Computed values

formula & symmetry & system & method & remark & static εr & experiment \\
\hline
Zn2CdMg3Se6 & #1 & - & PBEsol & - & 8.7 & - \\
InNaSe2 & #5 & - & PBEsol & doubtful & 13.1 & - \\
Sr2HfZrO6 & I4/m & - & r2SCAN & doubtful: two programs disagree under PBEsol & 38.7 & - \\
Zn2BeSe3 & #44 & on the lattice of BeZn2S3 & r2SCAN & - & 7.8 & - \\
InPtHfLi & #216 & - & PBEsol & - & 24.1 & - \\
Ca2H3Br & #164 & - & PBEsol & - & 13.9 & - \\
KN3 & R-3m & - & PBEsol & - & 4.4 & KN3 (I4/mcm): static permittivity = 6.9 \\
LuLiC2O6 & #148 & - & r²SCAN+D3(BJ)-ATM & - & 10.5 & - \\
SrSnF6 & P312 & - & r²SCAN+D3(BJ)-ATM & - & 6.2 & - \\
Mg2SrSe3 & #71 & on the lattice of CaMg2Se3 & r2SCAN & - & 21.7 & - \\
caesium silver bismuth chloride double perovskite & - & -1.6% biaxial strain in the (001) plane & r2SCAN & - & 10.8 & - \\
Zn3Be2Se5 & #160 & - & PBEsol & - & 9.2 & - \\
VRbCl6 & #148 & - & r2SCAN & doubtful & 12.0 & - \\
GaCsBr3 & #2 & - & PBEsol & - & 6.0 & - \\
HgKLiTe & #216 & - & PBEsol & doubtful & 33.4 & - \\
CuScSe2 & #113 & - & PBEsol & doubtful & 22.8 & - \\
SnSiGe4N8 & Pm & - & r2SCAN & - & 10.4 & - \\
ScAsS3 & R3c & - & r2SCAN & - & 14.0 & - \\
Lu4N2O3 & C2/m & - & PBEsol & - & 20.1 & - \\
ordered Mg0.5Zn0.5PtO3 & #146 & - & PBEsol & doubtful & 13.5 & - \\
sodium hydride & #194 & - & PBEsol & - & 10.3 & - \\
ordered Mg0.5Cd0.25Zn0.25Te & #8 & - & PBEsol & - & 9.6 & - \\
Ca4N2HCl & #166 & - & PBEsol & - & 15.0 & - \\
ordered Ba0.5Ca0.5S & #194 & - & N12 & - & 12.4 & - \\
BeRb2Cs2As2 & #166 & - & r2SCAN & doubtful & 8.3 & - \\
wurtzite boron monophosphide & - & - & PBEsol & doubtful & 9.4 & BP (cubic, F-43m): static permittivity = 11 (298 K) \\
AgY2NaSe4 & #10 & at 2 GPa & r2SCAN & - & 17.1 & - \\
InTlSr2Br5Cl & #1 & - & r2SCAN & - & 11.7 & - \\
ordered Al0.5In0.5N & #115 & - & r²SCAN+D3(BJ) & - & 10.0 & - \\
ordered RbNaSe0.5Te0.5 & #99 & - & PBEsol & - & 8.8 & - \\
lithium metaborate & #122 & - & PBEsol & - & 7.8 & - \\
ZnBa2F6 & #164 & - & PBEsol & - & 16.2 & - \\